Simulation summary

transition-state theory on r2SCAN+rVV10 (no better than guessing on published processes) run on bare Cu(111) versus amorphous HfO2 with 6.7 OH per nm², initial uptake of (cyclopentadienyl)tris(dimethylamido)hafnium after the inhibitor butylphosphonic acid (100 Pa; a full layer wherever it stays), precursor at 10 Pa (remark: this method missed its lab check on sticking probabilities; first steps on ideal surfaces, not a film's selectivity; one patch of a glass that a learned potential made; the limits are for a further step that takes 1 s or no time; this approach missed its lab check on selectivity; uptake on Cu(111) is rough; uptake on HfO2 is rough) finished: lower estimate of log10 of the relative uptake rate, Cu(111) vs. HfO2, at T = 150 °C = -45.8, lower estimate of log10 of the relative uptake rate, Cu(111) vs. HfO2, at T = 250 °C = -36.5, lower estimate of log10 of the relative uptake rate, Cu(111) vs. HfO2, at T = 350 °C = -29.9, upper bound for the uptake rate on Cu(111) relative to that on HfO2, as log10, at 150 °C = -12.3, upper bound for the uptake rate on Cu(111) relative to that on HfO2, as log10, at 250 °C = -9.1, upper bound for the uptake rate on Cu(111) relative to that on HfO2, as log10, at 350 °C = -6.9